Computed values

According to G0W0 from r2SCAN + r2SCAN relaxation energies, Be-site Ge in wurtzite beryllium monoxide (remark: an unsure finite-size correction; a charge may not be stable; the host's gap may be too narrow; not converged with the cell's size; not checked against measurements) has a trap level E_t − E_v (2+/+) of 5.94 eV and a trap level E_t − E_v (2-/3-) of 9.34 eV.
At the GGA-PBEsol level, the Ru monomer at an A step (square microfacet) on Ru(0001), with Ge at every third edge site (remark: functionals disagree on its spin; the added element's arrangement is assumed) shows a distance to the nearest Ru atom at the step's foot of 2.45 Å, a net Bader charge at the bottom of the step of -0.03 e and an absolute Hirshfeld spin moment at the foot of the step of 0.00 μB.
According to transition-state theory on rev-vdW-DF2//r2SCAN+rVV10, (cyclopentadienyl)tris(dimethylamido)hafnium adsorbed on a full inhibitor layer of pivalic acid (bound by tBuCOOH + NH2* → C5H9O2* + NH3; 3.4 per nm²) on amorphous Si3N4 with surface densities of 4.3 NH2 and 4.3 NH per nm² (A = 1.16 nm² per cell) (remark: not checked against measurements; one patch of a glass that a learned potential made; the slab has a lower form; with estimated vibrations) has a log10 k_des (k_des in s⁻¹) for desorption of the intact molecule at 150 °C of 12.4.
According to GGA-PBEsol, C-site Ni in 4H-carborundum [P6_3mc, hexagonal] (4H phase, carbon k position, uncharged) (remark: from a small supercell, whose images affect the defect strongly) has an on-site spring constant k_min of nickel in the most compliant direction of 13.0 eV/Å², a Ni self-force constant in the principal direction of intermediate stiffness of 17.8 eV/Å² and an on-site force constant of Ni along the stiffest direction of 30.8 eV/Å².